Calculated properties

We ran HSE06-D3(BJ)//r2SCAN+rVV10 on the reaction GaCH3(g) → GaCH3* (adsorption of a growth species) on clean InN(000-1)-(2×2) surface with In adatoms (1.30 nm² surface cell) (remark: not checked against measurements; a bond of the slab itself opens) and found that its reaction energy for adsorption (negative if exothermic) is -4.33 eV.

When one Ne atom on free-standing monolayer 1H-WS2 with a vacancy of one W and three of its S neighbours (cut from the upper face) is calculated with RPBE-D3(0) on r2SCAN+rVV10 geometries (remark: r2SCAN+rVV10 missed its lab check on the few such cases measured; the defect has reconstructed, with an atom moved to another site), the adsorption energy in the physisorption well on the upper side, negative if bound is -0.058 eV and the adsorption energy (in its physisorption well on the way out below, negative if bound) is -0.062 eV.

We ran RPBE-D3(0) on r2SCAN+rVV10 geometries on one HF molecule on free-standing monolayer h-BN with a triangular 16-atom hole (ten B and six N) whose 12 rim atoms are replaced by O (the relaxed defect's faces differ, one named the top side) (remark: r2SCAN+rVV10 missed its lab check on the few such cases measured) and found that its adsorption energy in the physisorption well on the upper side, negative if bound is -0.360 eV and its adsorption energy (in its physisorption well on the way out below, negative if bound) is -0.290 eV.

When atomic C on the Si-terminated MnP-type RhSi(011) surface (axes b < a < c, 1.3 C atoms/nm², most stable site) is calculated with r2SCAN+rVV10 on rescaled rev-vdW-DF2 geometries (remark: the same calculation in rev-vdW-DF2 missed its lab check on pure metals), the reaction energy ΔE for CH4(g) + * → C* + 2 H2(g) (negative if exothermic) is 2.98 eV.

When one Xe atom on free-standing monolayer h-BN with a 13-atom hole (the three rings about one B) whose 9 rim atoms each carry one H is calculated with RPBE-D3(0) on r2SCAN+rVV10 geometries (remark: r2SCAN+rVV10 missed its lab check on the few such cases measured), the physisorption energy E_phys (negative if exothermic) is -0.202 eV.

We ran HSE06-D3(BJ)//r2SCAN+rVV10 on the reaction P2(g) → P2* (adsorption of a growth species) on clean AlAs(001)-c(4×4)β (1.28 nm² cell) (remark: not checked against measurements; a bond of the slab itself opens) and found that its ΔEad, negative if the adsorbate is bound is -1.04 eV.

We ran r2SCAN+rVV10 on rescaled rev-vdW-DF2 geometries on F* on Al-terminated Al3Ti(110) (F at its most stable site, 1.4 atoms/nm²) (remark: the same calculation in rev-vdW-DF2 missed its lab check on pure metals) and found that its binding energy of F with respect to gaseous HF less half a H2 molecule, negative if exothermic is -1.61 eV.

We ran r2SCAN+rVV10 on the reaction InCH3(g) → InCH3* (adsorption of a growth species) on clean InAs(110) (1.57 nm² cell) (remark: not checked against measurements) and found that its reaction energy for adsorption (negative if exothermic) is -1.81 eV.

We ran rev-vdW-DF2 on r2SCAN+rVV10 geometries on one helium atom on suspended monolayer 1H-WSe2 with a single top-side selenium vacancy (remark: r2SCAN+rVV10 missed its lab check on the few such cases measured) and found that its adsorption energy in the physisorption well on the upper side, negative if bound is -0.034 eV.

When one Ne atom on free-standing monolayer 1H-MoS2 with two neighbouring S vacancies in the upper face is calculated with HSE06-D3(BJ) on r2SCAN+rVV10 geometries (remark: r2SCAN+rVV10 missed its lab check on the few such cases measured), the adsorption energy in the physisorption well on the upper side, negative if bound is -0.059 eV.

We ran RPBE on rescaled rev-vdW-DF2 geometries on atomic B on the Si-terminated C49-TiSi2(021) surface (axes a < c < b, 1.2 B atoms/nm², most stable site) (remark: the same calculation in rev-vdW-DF2 missed its lab check on pure metals; the real surface would probably be partly covered by its own adatoms) and found that its adsorption energy of B relative to gas-phase BH3 − 3/2 H2 (negative = exothermic) is -0.54 eV.

When the P adatom on the mixed Al/Ni-terminated NiAl(110) surface (P at its most stable site, 1.4 atoms/nm²) is calculated with RPBE on rescaled rev-vdW-DF2 geometries (remark: the same calculation in rev-vdW-DF2 missed its lab check on pure metals), the adsorption energy of P relative to gas-phase PH3 − 3/2 H2 (negative = exothermic) is -0.66 eV.